| Formula | Symmetry | Method | Result |
|---|---|---|---|
| SnGe3 | Cmcm | DFT (PBEsol) | mean density of states in a window of roughly ±0.4 eV centred on EF 0.072 states/eV per atom |
| monoclinic Mo2VSe5Te | Cm, monoclinic | r2SCAN+D3(BJ) | formation energy per atom -0.68 eV atom⁻¹ |